DFT results

* Ba2CuBS4 (space group Fddd): DFT (PBE) magnetization M 0.00 μB per atom
* ThFe2Si2 (space group I4/mmm), spin polarization neglected: DFT (r2SCAN) enthalpy of formation -0.51 eV/atom